Computed values

Within r2SCAN, tetragonal LaMg<sub>2</sub>AuSn (space group I4mm, tetragonal) is found to have a phonon-limited resistivity at 300 K of 29.0 μΩ cm.
Within r2SCAN, Hf2In5 (space group P4/mbm) is found to have a phonon-limited resistivity at 300 K of 31.0 μΩ cm.